First-principles data

α-Al₂O₃ in R-3c, no. 167, Tc atom occupying an Al lattice site (TcAl), charge +2, spin 1, about C1 symmetry, nucleus: Tc with 6 O at 1.85 to 1.99 Å, part of the defect and with the most spin by PBEsol on HSE06 geometries (remark: transition-metal guests' couplings missed their lab check; the orbital term is left out, and may be large) → ⁹⁹Tc Fermi contact coupling -232 MHz, ⁹⁹Tc dipolar hyperfine constant b (A∥ = a + 2b) 58.8 MHz
rutile GeO₂ in P4₂/mnm, no. 136, Tc atom occupying a Ge lattice site (TcGe), charge +2, spin 1/2, about D2h symmetry, nucleus: Tc with 6 O at 1.88 Å, part of the defect and with the most spin by DD-PBE0 on HSE06 geometries (remark: transition-metal guests' couplings missed their lab check; the orbital term is left out, and may be large) → ⁹⁹Tc Fermi contact coupling -269 MHz, ⁹⁹Tc dipolar hyperfine constant b (A∥ = a + 2b) -136 MHz